* cubic strontium manganese trioxide, ion: H, by: interstitial, directions: 1: r2SCAN+U (on a learned potential's structures, which DFT didn't relax again where its forces were small, with any size correction from that potential's own relaxations) lowest energy barrier for long-range migration of interstitial H 0.24 eV